First-principles data

We ran r2SCAN+rVV10 on atomic H adsorbed on GaAs(100)-(2×2), ending in As dimers with one H each (surface coverage 0.78 /nm²) (remark: at best metastable, as a reacted form is lower in r2SCAN+rVV10; a bond of the surface opens) and found that its d<sub>min</sub>(H_ads-As_surf) is 1.51 Å.
When gaseous CF3C(O)CCOH is calculated with PBE0-D3(BJ), the electric dipole moment is 4.83 D, the energy of the highest occupied molecular orbital (HOMO) is -8.46 eV, the calculated frontier orbital energy gap is 6.30 eV, the zero-point energy, E<sub>ZPE</sub> is 127.2 kJ/mol and the S° at 298 K is 383 J/(mol K).